- Zr₄AlC₃ (P6₃/mmc), isolated Cl impurity: r²SCAN heat of solution of Cl on C's site -0.68 eV, heat of solution of Cl on C's site at saturation 2.31 eV, change of volume by one atom of Cl on C's site 8.2 Å³
- Zr₂AlC MAX phase, isolated Cl impurity: r²SCAN heat of solution of Cl on C's site -0.94 eV, heat of solution of Cl on C's site at saturation 2.19 eV, change of volume by one atom of Cl on C's site 5.2 Å³
- Hf₅Al₂C₃ (R-3m), isolated Cl impurity: r²SCAN heat of solution of Cl on C's site -0.09 eV, heat of solution of Cl on C's site at saturation 2.81 eV, change of volume by one atom of Cl on C's site 5.2 Å³
- Zr₂GaC MAX phase, isolated Cl impurity: r²SCAN heat of solution of Cl on C's site -0.64 eV, heat of solution of Cl on C's site at saturation 2.39 eV, change of volume by one atom of Cl on C's site 6.3 Å³
- Zr₅NbC₆ (C2/m), isolated Cl impurity: r²SCAN heat of solution of Cl on C's site -0.50 eV, heat of solution of Cl on C's site at saturation 2.19 eV, change of volume by one atom of Cl on C's site 10.6 Å³
- Ti₅Si₂C₃ MAX phase, isolated Cl impurity: r²SCAN heat of solution of Cl on C's site 0.91 eV, heat of solution of Cl on C's site at saturation 3.39 eV, change of volume by one atom of Cl on C's site 8.4 Å³